Calculated properties

Calculations on the aqueous cleavage of the Si-C bond of SiF3-CH2F (a cluster model of a low-k film, as made or after a plasma) by HF (3 further explicit waters, etchant at 1 mol/L, associative path) with LC-ωPBE-D3(BJ)/SMD//B3LYP-D4 (remark: this method missed its lab check) yield a Gibbs free energy of association of the separated reactants into the reactant complex at 25 °C of 30.7 kJ mol⁻¹, a Gibbs energy of the first transition state relative to the separated reactants (Si-F forms, Si-O forms and H transfer, 25 °C) of 64.5 kJ/mol, a ΔG(separated reactants → intermediate adduct) at 25 °C of 24.3 kJ mol⁻¹, a Gibbs free energy change ΔG on going from the separated reactants to the second TS (Si–C scission and hydrogen transfer) at 25 °C of 126.1 kJ mol⁻¹ and a Gibbs free energy change from the separated reactants to the product complex at 25 °C of -102.5 kJ mol⁻¹.

Calculations on the aqueous oxidation of the Si-H bond of Si(SiH3)3-H (a cluster model of silicon) by HO2⁻ (4 further explicit waters, etchant at 1 mol/L, multistep oxidation) with ωB97M-V/C-PCM//B3LYP-D4 (remark: this method missed its lab check) yield a Gibbs free energy of association of the separated reactants into the reactant complex at 25 °C of 25.1 kJ mol⁻¹, a ΔG_TS1 relative to the sum of the isolated reactants (Si–O bond making, T = 25 °C) of 28.1 kJ mol⁻¹, a ΔG(separated reactants → intermediate adduct) at 25 °C of 15.5 kJ mol⁻¹ and a Gibbs free energy change from the separated reactants to the product complex at 25 °C of -407.3 kJ mol⁻¹.

Calculations on the aqueous cleavage of the Si-Si bond of SiH(NH2)2-SiH3 (a cluster model of silicon-rich nitride) by F⁻ (3 further explicit waters, etchant at 1 mol/L, associative path) with PBE0-D3(BJ)/SMD//B3LYP-D4 (remark: this method missed its lab check) yield a Gibbs free energy of association of the separated reactants into the reactant complex at 25 °C of 32.3 kJ mol⁻¹, a ΔG_TS1 relative to the sum of the isolated reactants (Si–F bond making, T = 25 °C) of 46.5 kJ mol⁻¹, a ΔG of the first intermediate (adduct) vs. separated reactants at 25 °C of 32.7 kJ mol⁻¹, a Gibbs energy change from the separated reactants to transition state 2 (Si–Si bond scission) at 25 °C of 55.8 kJ mol⁻¹, a Gibbs energy of the 2nd intermediate with respect to the infinitely separated reactants at 25 °C (bond ruptured, new group attached to the centre) of 39.3 kJ mol⁻¹ and a Gibbs energy ΔG of transition state 3 (hydrogen transfer step) with respect to infinitely separated reactants at 25 °C of 58.8 kJ mol⁻¹.

With ωB97M-V/C-PCM//B3LYP-D4, we obtain for the Si(CH2CH2CF3)(OH)2-OSiH3 + HF + H3O⁺ Si-O bond-cleavage step in water, on a cluster model of a low-κ film or silane monolayer (3 further explicit waters, etchant at 1 mol/L, its parts already together, associative path) (remark: this method missed its lab check) a Gibbs free energy of association of the separated reactants into the reactant complex at 25 °C of 22.2 kJ mol⁻¹, a relative Gibbs free energy of TS1 (Si-F bond forming and 3 H transfers, 25 °C, separated reactants set to zero) of 79.1 kJ mol⁻¹, a ΔG of the first intermediate (adduct) vs. separated reactants at 25 °C of 34.1 kJ mol⁻¹, a Gibbs free energy change from the isolated reactants to the second transition state (hydrogen transfer) at 25 °C of 60.1 kJ mol⁻¹, a G_rel of intermediate 2 (adduct, 25 °C, reference: reactants at infinite separation) of 44.6 kJ mol⁻¹ and an Int3 adduct free energy vs. free reactants (25 °C) of 46.3 kJ mol⁻¹.

Calculations on aqueous-phase Si–H hydrolysis by H2O in the Si(SiH3)3-H cluster model of Si (6 further explicit waters, in pure water, direct path with no adduct) with ωB97M-V/SMD//B3LYP-D4 (remark: this method missed its lab check) yield a Gibbs free energy of association of the separated reactants into the reactant complex at 25 °C of 19.9 kJ mol⁻¹, a Gibbs free energy of activation for Si–O bond formation, Si–H bond cleavage and 4 H transfers at 25 °C relative to the separated reactants of 141.6 kJ mol⁻¹ and a Gibbs free energy change from the separated reactants to the product complex at 25 °C of -14.7 kJ mol⁻¹.

With PBE0-D3(BJ)/SMD//B3LYP-D4, we obtain for the aqueous oxidation of the Si-Ge bond of Si(GeH3)(OH)2-GeH3 (a cluster model of SiGe) by H2O2 (2 further explicit waters, etchant at 1 mol/L, multistep oxidation) (remark: this method missed its lab check) a Gibbs free energy of association of the separated reactants into the reactant complex at 25 °C of 13.9 kJ mol⁻¹, a relative Gibbs free energy of TS1 (Si-O bond forming and 2 H transfers, 25 °C, separated reactants set to zero) of 101.1 kJ mol⁻¹, a ΔG(separated reactants → intermediate adduct) at 25 °C of 65.2 kJ mol⁻¹, a Gibbs energy at 25 °C of the 2nd TS (forming bond Ge–O, breaking bonds Si–Ge and O–O, one hydrogen transfer) minus that of the separated reactants of 70.1 kJ mol⁻¹ and a Gibbs free energy change from the separated reactants to the product complex at 25 °C of -441.4 kJ mol⁻¹.

Calculations on neutral hydrolysis in water of the Zr–O bond in the Zr silicate cluster model Zr(OSiH3)2(OH)–OSiH3 (3 further explicit waters, in pure water, hydrolysis) with ωB97M-V/SMD//B3LYP-D4 (remark: this method missed its lab check; includes the metal's uptake of water; the metal may hold too few waters; forms with a further bridge, which can be much lower, were left out) yield a Gibbs free energy of association of the separated reactants into the reactant complex at 25 °C of -28.1 kJ mol⁻¹, a ΔGTS relative to the free reactants for Zr–O bond scission at 25 °C of 23.9 kJ mol⁻¹ and a Gibbs free energy change from the separated reactants to the product complex at 25 °C of -3.2 kJ mol⁻¹.

With LC-ωPBE-D3(BJ)/SMD//B3LYP-D4, we obtain for the aqueous oxidation of the Si-Si bond of SiH2(SiH3)-SiH3 (a cluster model of silicon) by H2O2 (1 further explicit water, etchant at 1 mol/L, multistep oxidation) (remark: this method missed its lab check) a Gibbs free energy of association of the separated reactants into the reactant complex at 25 °C of 27.4 kJ mol⁻¹, a ΔG_TS1 relative to the sum of the isolated reactants (Si–O bond making, T = 25 °C) of 144.4 kJ mol⁻¹, a ΔG(INT) vs. separated reactants (bond intact, 25 °C) of 139.6 kJ mol⁻¹, a relative free energy ΔG of transition state 2 (Si–O formation with rupture of Si–Si and O–O) at 25 °C with the separated reactants taken as zero of 150.7 kJ mol⁻¹ and a Gibbs free energy change from the separated reactants to the product complex at 25 °C of -454.3 kJ mol⁻¹.

Calculations on aqueous-phase oxidation of SiH(OH)2-H at the Si-H bond by the HO2⁻ anion (3 further explicit waters, etchant at 1 mol/L, multistep oxidation) with r²SCAN-D4/SMD//B3LYP-D4 (remark: this method missed its lab check) yield a Gibbs free energy of association of the separated reactants into the reactant complex at 25 °C of -18.4 kJ mol⁻¹, a ΔG_TS1 relative to the sum of the isolated reactants (Si–O bond making, T = 25 °C) of 15.6 kJ mol⁻¹, a ΔG(separated reactants → intermediate adduct) at 25 °C of -3.4 kJ mol⁻¹, a free energy of the second transition state (H–O bond forming, Si–H and O–O bonds breaking, hydrogen transfer) with respect to the isolated reactants at 25 °C of 4.9 kJ mol⁻¹ and a Gibbs free energy change from the separated reactants to the product complex at 25 °C of -454.0 kJ mol⁻¹.

Calculations on neutral hydrolysis in water of the Si–C linkage in Si(OH)3–CF3 (cluster model of a low-k film as made or after plasma exposure) (3 further explicit waters, in pure water, associative path) with LC-ωPBE-D3(BJ)/SMD//B3LYP-D4 (remark: this method missed its lab check) yield a Gibbs free energy of association of the separated reactants into the reactant complex at 25 °C of 6.9 kJ mol⁻¹, a ΔG_TS1 relative to the sum of the isolated reactants (Si–O bond making, T = 25 °C) of 29.0 kJ mol⁻¹, a ΔG(separated reactants → intermediate adduct) at 25 °C of 23.0 kJ mol⁻¹, a ΔG‡ of TS2 for Si–C cleavage with 2 H transfers at 25 °C, measured from the separated reactants of 105.1 kJ mol⁻¹ and a Gibbs free energy change from the separated reactants to the product complex at 25 °C of -100.2 kJ mol⁻¹.

Calculations on cleavage of the Si–C bond in Si(CH3)(OH)2-CH3, a molecular model of low-k organosilicate glass, by aqueous HF (3 further explicit waters, etchant at 1 mol/L, dissociative path) with PBE0-D3(BJ)/SMD//B3LYP-D4 (remark: this method missed its lab check) yield a Gibbs free energy of association of the separated reactants into the reactant complex at 25 °C of 16.2 kJ mol⁻¹, a Gibbs energy of the first transition state relative to the separated reactants (Si-C breaks and 3 H transfers, 25 °C) of 158.7 kJ/mol, a free energy of the bond-cleaved intermediate (no replacement group bound) with respect to the isolated reactants at 25 °C of 114.5 kJ mol⁻¹ and a Gibbs free energy change from the separated reactants to the product complex at 25 °C of -90.8 kJ mol⁻¹.

Calculations on the aqueous cleavage of the Si-N bond of SiH(OH)2-NHSiH3 (a cluster model of silicon nitride) by water (helped by NH3) (3 further explicit waters, etchant at 1 mol/L, associative path) with ωB97M-V/C-PCM//B3LYP-D4 (remark: this method missed its lab check) yield a Gibbs free energy of association of the separated reactants into the reactant complex at 25 °C of 28.0 kJ mol⁻¹, a G_rel of the Si–O bond-forming, H-transfer transition state TS1 (25 °C, zero at separated reactants) of 56.9 kJ mol⁻¹, a ΔG of the first intermediate (adduct) vs. separated reactants at 25 °C of 46.8 kJ mol⁻¹, a Gibbs free energy change from the isolated reactants to the second transition state (hydrogen transfer) at 25 °C of 60.7 kJ mol⁻¹, a G_rel of intermediate 2 (adduct, 25 °C, reference: reactants at infinite separation) of 31.8 kJ mol⁻¹ and a Gibbs free energy change from the separated reactants to the product complex at 25 °C of -4.4 kJ mol⁻¹.

Calculations on the reaction of Si(OH)3-NHSi(OH)3 (cluster model of silicon nitride) with HO2⁻ in water that cleaves the Si-N bond of the cluster while leaving the O-O bond of HO2⁻ intact (3 further explicit waters, etchant at 1 mol/L, associative path) with ωB97M-V/SMD//B3LYP-D4 (remark: this method missed its lab check) yield a Gibbs free energy of association of the separated reactants into the reactant complex at 25 °C of -17.1 kJ mol⁻¹, a ΔG_TS1 relative to the sum of the isolated reactants (Si–O bond making, T = 25 °C) of 19.8 kJ mol⁻¹, a ΔG of the first intermediate (adduct) vs. separated reactants at 25 °C of 1.2 kJ mol⁻¹, a Gibbs free energy change from the isolated reactants to the second transition state (hydrogen transfer) at 25 °C of 32.1 kJ mol⁻¹, a G_rel of intermediate 2 (adduct, 25 °C, reference: reactants at infinite separation) of -6.4 kJ mol⁻¹ and a Gibbs free energy of TS3 (Si-N bond cleavage) relative to the separated reactants at 25 °C of 4.1 kJ mol⁻¹.

Calculations on the aqueous cleavage of the Si-N bond of Si(CH3)2(NH2)-NHSiH3 (a cluster model of SiCN) by water (helped by NH3) (3 further explicit waters, etchant at 1 mol/L, associative path) with LC-ωPBE-D3(BJ)/SMD//B3LYP-D4 (remark: this method missed its lab check) yield a Gibbs free energy of association of the separated reactants into the reactant complex at 25 °C of 18.3 kJ mol⁻¹, a G_rel of the Si–O bond-forming, H-transfer transition state TS1 (25 °C, zero at separated reactants) of 83.9 kJ mol⁻¹, a ΔG(separated reactants → intermediate adduct) at 25 °C of 16.9 kJ mol⁻¹, a G(TS2) − ΣG(isolated reactants) for Si–N bond breaking with 2 H transfers at 25 °C of 59.9 kJ mol⁻¹ and a Gibbs free energy change from the separated reactants to the product complex at 25 °C of -7.9 kJ mol⁻¹.

Calculations on Sc–O bond cleavage in ScCl2(H2O)-OSc(OH)2(H2O) (a cluster model of Sc2O3) by OH⁻ in aqueous solution (3 further explicit waters, etchant at 1 mol/L, hydrolysis) with ωB97M-V/SMD//B3LYP-D4 (remark: this method missed its lab check; includes the metal's uptake of water; the metal may hold too few waters; forms with a further bridge, which can be much lower, were left out) yield a Gibbs free energy of association of the separated reactants into the reactant complex at 25 °C of -141.5 kJ mol⁻¹, a ΔGTS relative to the free reactants for Sc–O bond scission at 25 °C of -87.3 kJ mol⁻¹ and a Gibbs free energy change from the separated reactants to the product complex at 25 °C of -102.7 kJ mol⁻¹.

With r²SCAN-D4/SMD//B3LYP-D4, we obtain for the wet-etch reaction in which liquid water breaks the Si-Si bond of silicon modeled as a SiH2(SiH3)-SiH3 cluster (6 further explicit waters, in pure water, direct path with no adduct) (remark: this method missed its lab check) a Gibbs free energy of association of the separated reactants into the reactant complex at 25 °C of 23.6 kJ mol⁻¹, a free energy of the first TS referenced to the isolated reactants, Si-O forming, Si-Si breaking, 2 H transferred, T = 25 °C of 115.3 kJ mol⁻¹, a Gibbs energy with respect to the infinitely separated reactants of the intermediate with the bond cleaved and a new group attached to the centre at 25 °C of 102.8 kJ mol⁻¹ and a Gibbs free energy change from the separated reactants to the product complex at 25 °C of -33.7 kJ mol⁻¹.

Calculations on Hf–O bond cleavage in Hf(OH)F2-OHf(OH)3 (a cluster model of HfO2) by HF2⁻ in aqueous solution (3 further explicit waters, etchant at 1 mol/L, a path on which the metal first binds the new group) with ωB97M-V/SMD//B3LYP-D4 (remark: this method missed its lab check; includes the metal's uptake of water; the metal may hold too few waters; forms with a further bridge, which can be much lower, were left out) yield a Gibbs free energy of association of the separated reactants into the reactant complex at 25 °C of -92.0 kJ mol⁻¹, a G_rel of the Hf–F bond-forming, H-transfer transition state TS1 (25 °C, zero at separated reactants) of -84.9 kJ mol⁻¹, a Gibbs free energy of the first intermediate (bond intact, new non-water ligand on the metal) relative to the separated reactants at 25 °C of -168.1 kJ mol⁻¹, a ΔG‡ of TS2 (Hf–F bond making with H transfer, 25 °C) measured from the separated reactants of -132.0 kJ mol⁻¹, a ΔG of the second intermediate vs. separated reactants (bond intact, new ligand other than H2O on the metal, 25 °C) of -205.0 kJ mol⁻¹ and a Gibbs free energy of TS3 (Hf-O bond cleavage) relative to the separated reactants at 25 °C of -146.4 kJ mol⁻¹.

With LC-ωPBE-D3(BJ)/SMD//B3LYP-D4, we obtain for the aqueous cleavage of the Si-H bond of Si(OH)-H on an edge of a ten-atom cage cut from silicon and capped with H, as on a (100) face (a cluster model of silicon) by NH2O⁻ (3 further explicit waters, etchant at 1 mol/L, associative path) (remark: this method missed its lab check) a Gibbs free energy of association of the separated reactants into the reactant complex at 25 °C of -16.0 kJ mol⁻¹, a G_rel of the Si–O bond-forming, H-transfer transition state TS1 (25 °C, zero at separated reactants) of 21.8 kJ mol⁻¹, a ΔG(separated reactants → intermediate adduct) at 25 °C of -4.9 kJ mol⁻¹, a free energy of the second transition state (Si–H bond breaking with 2 hydrogen transfers) with respect to the isolated reactants at 25 °C of 36.4 kJ mol⁻¹ and a Gibbs free energy change from the separated reactants to the product complex at 25 °C of -87.8 kJ mol⁻¹.

Calculations on the Si-Si bond oxidation step in aqueous H2SO5 for SiHF-Si on a (100)-like edge of a ten-atom cage cluster cut from bulk Si and terminated with H (3 further explicit waters, etchant at 1 mol/L, its parts already together, multistep oxidation) with ωB97M-V/SMD//B3LYP-D4 (remark: this method missed its lab check) yield a Gibbs free energy of association of the separated reactants into the reactant complex at 25 °C of 26.2 kJ mol⁻¹, a G_rel of the Si–O bond-forming, H-transfer transition state TS1 (25 °C, zero at separated reactants) of 82.1 kJ mol⁻¹, a ΔG(separated reactants → intermediate adduct) at 25 °C of 72.9 kJ mol⁻¹, a Gibbs energy at 25 °C of the second activated complex (formation of Si–O, scission of Si–Si and O–O, transfer of hydrogen) taking the separated reactants as zero of 91.3 kJ mol⁻¹ and a Gibbs free energy change from the separated reactants to the product complex at 25 °C of -481.5 kJ mol⁻¹.

Calculations on the aqueous cleavage of the Hf-N bond of HfF3-NH2 (a cluster model of the oxidised surface of a nitride of Hf) by HCl (3 further explicit waters, etchant at 1 mol/L, its parts already together, a path on which the metal first binds the new group) with ωB97M-V/SMD//B3LYP-D4 (remark: this method missed its lab check; includes the metal's uptake of water; the metal may hold too few waters) yield a Gibbs free energy of association of the separated reactants into the reactant complex at 25 °C of -180.5 kJ mol⁻¹, a ΔG_TS1 relative to the sum of the isolated reactants (Hf–Cl bond making, T = 25 °C) of -154.1 kJ mol⁻¹, a G(intermediate) − G(separated reactants) at 25 °C (bond intact, new non-aqua ligand on the metal) of -181.1 kJ mol⁻¹, a ΔG‡ of the second TS (Hf–N scission with H transfer, 25 °C) measured from the separated reactants of -139.9 kJ mol⁻¹ and a Gibbs free energy change from the separated reactants to the product complex at 25 °C of -193.7 kJ mol⁻¹.

With ωB97M-V/C-PCM//B3LYP-D4, we obtain for the wet-etch step in which aqueous OH⁻ breaks the Si-H bond of the silicon model cluster Si(SiH3)3-H (no further explicit waters, etchant at 1 mol/L, associative path) (remark: this method missed its lab check; with so few waters the separated reactants lie too high, so the etchant seems too reactive) a Gibbs free energy of association of the separated reactants into the reactant complex at 25 °C of 20.4 kJ mol⁻¹, a ΔG(separated reactants → intermediate adduct) at 25 °C of -50.8 kJ mol⁻¹, a G(TS2) − G(separated reactants) for the Si–H bond-breaking and H-transfer step at 25 °C of -6.4 kJ mol⁻¹ and a Gibbs free energy change from the separated reactants to the product complex at 25 °C of -93.1 kJ mol⁻¹.

With r²SCAN-D4/SMD//B3LYP-D4, we obtain for the aqueous cleavage of the Si-N bond of Si(SiH3)2(NH2)-NHSiH3 (a cluster model of silicon-rich nitride) by water (3 further explicit waters, in pure water, associative path) (remark: this method missed its lab check) a Gibbs free energy of association of the separated reactants into the reactant complex at 25 °C of 10.4 kJ mol⁻¹, a G_rel of the Si–O bond-forming, H-transfer transition state TS1 (25 °C, zero at separated reactants) of 64.0 kJ mol⁻¹, a ΔG of the first intermediate (adduct) vs. separated reactants at 25 °C of 2.0 kJ mol⁻¹, a free energy at 25 °C of the second activated complex (2 hydrogen transfers) relative to the sum of the individual reactant free energies of 60.2 kJ mol⁻¹, a G_rel of intermediate 2 (adduct, 25 °C, reference: reactants at infinite separation) of 25.7 kJ mol⁻¹ and a ΔG‡ for Si-N cleavage with H transfer via TS3 measured from the separated reactants at 25 °C of 42.6 kJ mol⁻¹.

With ωB97M-V/SMD//B3LYP-D4, we obtain for aqueous oxalic acid attack on the Zn-O bond joining Zn(OH)(H2O)2 and OIn(OH)2(H2O) in a cluster model of an In/Ga/Zn/Sn oxide like IGZO or ITO (3 further explicit waters, etchant at 1 mol/L, a path on which the metal first binds the new group) (remark: this method missed its lab check; includes the metal's uptake of water; the metal may hold too few waters; forms with a further bridge, which can be much lower, were left out) a Gibbs free energy of association of the separated reactants into the reactant complex at 25 °C of -83.1 kJ mol⁻¹, a ΔG_TS1 relative to the sum of the isolated reactants (Zn–O bond making, T = 25 °C) of -82.3 kJ mol⁻¹, a Gibbs free energy of the first intermediate (bond intact, new non-water ligand on the metal) relative to the separated reactants at 25 °C of -98.0 kJ mol⁻¹, a G(TS2) − ΣG(isolated reactants) for the Zn–O bond-forming step at 25 °C of -90.5 kJ mol⁻¹, a ΔG of the second intermediate vs. separated reactants (bond intact, new ligand other than H2O on the metal, 25 °C) of -112.9 kJ mol⁻¹ and a Gibbs free energy of TS3 (Zn-O bond cleavage) relative to the separated reactants at 25 °C of -81.3 kJ mol⁻¹.

Calculations on the reaction of aqueous F⁻ and NH4⁺ with SiH2(SiH3)-H that breaks its Si-H bond (a cluster representing silicon) (3 further explicit waters, etchant at 1 mol/L, its parts already together, associative path) with r²SCAN-D4/SMD//B3LYP-D4 (remark: this method missed its lab check) yield a Gibbs free energy of association of the separated reactants into the reactant complex at 25 °C of 30.2 kJ mol⁻¹, a ΔG_TS1 relative to the sum of the isolated reactants (Si–F bond making, T = 25 °C) of 64.4 kJ mol⁻¹, a ΔG(separated reactants → intermediate adduct) at 25 °C of 61.8 kJ mol⁻¹, a G(TS2) − G(separated reactants) for the Si–H bond-breaking and H-transfer step at 25 °C of 79.4 kJ mol⁻¹ and a Gibbs free energy change from the separated reactants to the product complex at 25 °C of -16.6 kJ mol⁻¹.

With ωB97M-V/C-PCM//B3LYP-D4, we obtain for the aqueous oxidation of the Si-Si bond of SiH2-Si on an edge of a ten-atom cage cut from silicon and capped with H, as on a (100) face (a cluster model of silicon) by H2O2 with HF (3 further explicit waters, etchant at 1 mol/L, its parts already together, one-step oxidation) (remark: this method missed its lab check) a Gibbs free energy of association of the separated reactants into the reactant complex at 25 °C of 32.1 kJ mol⁻¹, a transition-state Gibbs free energy relative to separated reactants, formation of 2 Si-O bonds with Si-Si and O-O cleavage and 4 H transfers at 25 °C of 136.9 kJ mol⁻¹ and a Gibbs free energy change from the separated reactants to the product complex at 25 °C of -442.6 kJ mol⁻¹.

Calculations on the aqueous cleavage of the Al-O bond of AlCl2(H2O)-OAl(OH)2(H2O) (a cluster model of Al2O3) by OH⁻ (3 further explicit waters, etchant at 1 mol/L, hydrolysis) with ωB97M-V/SMD//B3LYP-D4 (remark: this method missed its lab check; includes the metal's uptake of water; the metal may hold too few waters; forms with a further bridge, which can be much lower, were left out) yield a Gibbs free energy of association of the separated reactants into the reactant complex at 25 °C of -77.5 kJ mol⁻¹, a ΔGTS relative to the free reactants for Al–O bond scission at 25 °C of -47.6 kJ mol⁻¹ and a Gibbs free energy change from the separated reactants to the product complex at 25 °C of -71.9 kJ mol⁻¹.

With r²SCAN-D4/SMD//B3LYP-D4, we obtain for Ga–N bond cleavage in GaCl2(H2O)-NHGa(OH)2(H2O) (a cluster model of GaN) by HF2⁻ in aqueous solution (3 further explicit waters, etchant at 1 mol/L, a path on which the metal first binds the new group) (remark: this method missed its lab check; includes the metal's uptake of water; the metal may hold too few waters; forms with a further bridge, which can be much lower, were left out) a Gibbs free energy of association of the separated reactants into the reactant complex at 25 °C of -14.8 kJ mol⁻¹, a ΔG_TS1 relative to the sum of the isolated reactants (Ga–F bond making, T = 25 °C) of 7.4 kJ mol⁻¹, a Gibbs free energy of the first intermediate (bond intact, new non-water ligand on the metal) relative to the separated reactants at 25 °C of -20.5 kJ mol⁻¹, a relative Gibbs energy of TS2 at 25 °C (forming Ga–F bond, 2 H transfers, separated reactants = 0) of -5.8 kJ mol⁻¹, a ΔG of the second intermediate vs. separated reactants (bond intact, new ligand other than H2O on the metal, 25 °C) of -30.9 kJ mol⁻¹ and a Gibbs free energy of TS3 (Ga-N bond cleavage) relative to the separated reactants at 25 °C of 25.1 kJ mol⁻¹.

Calculations on Si–N bond cleavage by aqueous OH⁻ in the silicon nitride cluster model SiF3-N(SiH3)2 (4 further explicit waters, etchant at 1 mol/L, associative path) with r²SCAN-D4/SMD//B3LYP-D4 (remark: this method missed its lab check) yield a Gibbs free energy of association of the separated reactants into the reactant complex at 25 °C of 29.8 kJ mol⁻¹, a free energy at 25 °C of the second activated complex (2 hydrogen transfers) relative to the sum of the individual reactant free energies of -8.3 kJ mol⁻¹, a G_rel of intermediate 2 (adduct, 25 °C, reference: reactants at infinite separation) of -77.9 kJ mol⁻¹, a Gibbs energy ΔG at 25 °C of the third TS referenced to the separated reactants (Si–N bond rupture accompanied by 2 hydrogen transfers) of -9.8 kJ mol⁻¹ and a Gibbs free energy change from the separated reactants to the product complex at 25 °C of -95.7 kJ mol⁻¹.

With DLPNO-CCSD(T)/CBS//B3LYP-D4 plus ωB97M-V/SMD solvation, we obtain for Si–N bond cleavage by aqueous HF2⁻ in the silicon nitride cluster model Si(NH2)2(OH)-NHSiH3 (2 further explicit waters, etchant at 1 mol/L, associative path) (remark: this method missed its lab check) a Gibbs free energy of association of the separated reactants into the reactant complex at 25 °C of 23.0 kJ mol⁻¹, a ΔG_TS1 relative to the sum of the isolated reactants (Si–F bond making, T = 25 °C) of 49.8 kJ mol⁻¹, a ΔG of the first intermediate (adduct) vs. separated reactants at 25 °C of -29.9 kJ mol⁻¹, a G(TS2) − ΣG(isolated reactants) for the Si–F bond-forming step at 25 °C of 39.6 kJ mol⁻¹, a G_rel of intermediate 2 (adduct, 25 °C, reference: reactants at infinite separation) of 13.2 kJ mol⁻¹ and a Gibbs energy ΔG of transition state 3 (hydrogen transfer step) with respect to infinitely separated reactants at 25 °C of 35.3 kJ mol⁻¹.

With PBE0-D3(BJ)/SMD//B3LYP-D4, we obtain for the aqueous cleavage of the Ga-O bond of Ga(OH)2(H2O)-OGa(OH)2(H2O) (a cluster model of Ga2O3) by H2SO4 (3 further explicit waters, etchant at 1 mol/L, its parts already together, a path on which the metal first binds the new group) (remark: this method missed its lab check; includes the metal's uptake of water; the metal may hold too few waters; forms with a further bridge, which can be much lower, were left out) a Gibbs free energy of association of the separated reactants into the reactant complex at 25 °C of -51.6 kJ mol⁻¹, a ΔG_TS1 relative to the sum of the isolated reactants (Ga–O bond making, T = 25 °C) of -31.3 kJ mol⁻¹, a ΔG‡ of the second TS (Ga–O scission with H transfer, 25 °C) measured from the separated reactants of -10.2 kJ mol⁻¹ and a Gibbs free energy change from the separated reactants to the product complex at 25 °C of -56.5 kJ mol⁻¹.

Calculations on NH3-promoted hydrolytic cleavage of the Si–N bond of Si(OSiH3)(NH2)2-NHSiH3 (a cluster representing silicon oxynitride) in water (3 further explicit waters, etchant at 1 mol/L, associative path) with ωB97M-V/C-PCM//B3LYP-D4 (remark: this method missed its lab check) yield a Gibbs free energy of association of the separated reactants into the reactant complex at 25 °C of 30.1 kJ mol⁻¹, a ΔG_TS1 relative to the sum of the isolated reactants (Si–O bond making, T = 25 °C) of 56.5 kJ mol⁻¹, a ΔG of the first intermediate (adduct) vs. separated reactants at 25 °C of 52.8 kJ mol⁻¹, a G_rel of intermediate 2 (adduct, 25 °C, reference: reactants at infinite separation) of 55.2 kJ mol⁻¹, an Int3 adduct free energy vs. free reactants (25 °C) of 6.2 kJ mol⁻¹ and a ΔG(TS4) vs. separated reactants (H transfer, 25 °C) of 60.3 kJ mol⁻¹.

With LC-ωPBE-D3(BJ)/SMD//B3LYP-D4, we obtain for the aqueous cleavage of the Si-C bond of Si(OH)F2-CH3 (a cluster model of a low-k organosilicate) by water (helped by ethylenediamine) (3 further explicit waters, etchant at 1 mol/L, associative path) (remark: this method missed its lab check) a Gibbs free energy of association of the separated reactants into the reactant complex at 25 °C of -4.2 kJ mol⁻¹, a relative Gibbs free energy of TS1 (Si-O bond forming and 2 H transfers, 25 °C, separated reactants set to zero) of 37.0 kJ mol⁻¹, a ΔG(separated reactants → intermediate adduct) at 25 °C of -3.6 kJ mol⁻¹, a Gibbs free energy change ΔG on going from the separated reactants to the second TS (Si–C scission and hydrogen transfer) at 25 °C of 139.4 kJ mol⁻¹ and a Gibbs free energy change from the separated reactants to the product complex at 25 °C of -90.2 kJ mol⁻¹.